- a free-standing (100) film of 6 cation layers cut from β (C2/m) Ga2O3, indexed on a 12.2 × 3.0 × 5.8 Å cell, 2×1 cell, bare, doped with 1 Sn for Ga and 1 N for O per 35 Å² cell, dopants in the second cation layer: PBEsol on r2SCAN+rVV10 geometries (remark: the same calculation in r2SCAN+rVV10 missed its lab check) segregation energy from the film's middle (negative if favorable) -0.087 eV per Sn
- yttrium-doped AlN, hexagonal BN-like polymorph with planarity enforced, 8.33% cation-site doping, in-plane lattice fixed to that of wurtzite (0001) at 0% biaxial strain, one Al44Y4N48 special quasirandom structure: r2SCAN+rVV10 volume per cation 19.62 Å3, ratio of lattice constants c/a 1.427, average in-plane stress (positive = tensile, negative = compressive) -30.1 GPa